Computed values

Rb<sub>2</sub>BiNpS<sub>4</sub> (P2/m)
functional: r²SCAN+rVV10
magnitude of m<sub>s</sub>(Np) with SOC: 3.51 μB

La<sub>2</sub>AgZn<sub>6</sub> (Fm-3m)
functional: DFT-r2SCAN
D<sub>calc</sub>: 7.00 g/cc

RbIBr<sub>3</sub> (Pmmn)
functional: r²SCAN+rVV10
absorption cross section per particle volume (C<sub>abs</sub>/V) for a small sphere immersed in water, 400 to 700 nm: 33 μm²/μm³
absorption cross section per particle volume (C<sub>abs</sub>/V) for a small sphere immersed in water, 700 to 1350 nm: 1.4 μm²/μm³

KNaSb<sub>2</sub>O<sub>4</sub> (C2)
functional: DFT-r2SCAN
ΔE<sub>f</sub>: -1.6 eV per atom

CsHoBeS<sub>3</sub> (Cmcm)
functional: r²SCAN+rVV10
remark: 4f levels left out
energy above the hull (EAH): 23 meV per atom
D<sub>calc</sub>: 4.40 g/cc

Mg<sub>2</sub>NiAuN (P4/mmm)
functional: DFT-r2SCAN
number of 3d electrons per nickel atom in filled states: 8.7
mean energy of the filled nickel 3d states measured from the Fermi level: -2.10 eV
number of 5d electrons per gold atom in filled states: 9.8
mean energy of the filled gold 5d states measured from the Fermi level: -4.99 eV
number of 2p electrons per nitrogen atom in filled states: 4.7
mean energy of the filled nitrogen 2p states measured from the Fermi level: -4.85 eV

Sr<sub>3</sub>AgGa<sub>2</sub> (Cmmm)
functional: DFT-r2SCAN
shear elastic modulus: 16.4 GPa
Young's modulus: 42.1 GPa
ν: 0.28
D<sub>calc</sub>: 4.82 g/cc
bulk modulus: 32.6 GPa
universal anisotropy index A^U: 2.4

Cs<sub>2</sub>SiSe<sub>2</sub>S (C2/m)
functional: r²SCAN+rVV10
shear elastic modulus: 7.4 GPa
Young's modulus: 19.3 GPa
ν: 0.31
D<sub>calc</sub>: 3.80 g/cc
bulk modulus: 16.4 GPa
universal anisotropy index A^U: 3.3

NaCaLaCl<sub>6</sub> (P-31c)
functional: r²SCAN+rVV10
shortest Ca–Cl bond length: 2.73 Å
shortest La–Cl bond length: 2.79 Å
shortest Na–Cl bond length: 2.84 Å

LuAlSi (Cmcm)
functional: DFT-r2SCAN
reflectivity at 450 nm: 54 %
reflectivity at 550 nm: 52 %
reflectivity at 633 nm: 56 %
reflectivity at 650 nm: 56 %

Ta<sub>5</sub>Zn (Cmmm)
functional: DFT-r2SCAN
ΔE<sub>f</sub>: 0.0 eV per atom

Zr<sub>7</sub>Ru<sub>3</sub> (P6<sub>3</sub>mc)
functional: DFT-r2SCAN
volume per atom: 21 Å³ per atom